monoclinic PdSO$_3$ (C2/m) by r2SCAN+rVV10 -> volume per atom 14.1 Å³ per atom